1. CrB-type TaB: optB88-vdW density of states within about 0.2 eV of the Fermi level 0.218 states/eV per atom, mean Fermi velocity 6.327 10⁵ m/s
2. BaCuSn$_3$ [I4mm, No. 107], +1% biaxial strain parallel to (100): HSE06 hybrid DFT density of states within about 0.2 eV of the Fermi level 0.224 states/eV per atom, energy relative to the unstrained cell -3.218 meV/atom, mean in-plane stress, positive in tension -0.370 GPa
3. MgCuLa [P$\bar{6}$2m, No. 189]: HSE06 hybrid DFT density of states within about 0.2 eV of the Fermi level 0.699 states/eV per atom
4. AgBTe$_2$ [C2/m, No. 12]: HSE06 hybrid DFT density of states within about 0.2 eV of the Fermi level 0.248 states/eV per atom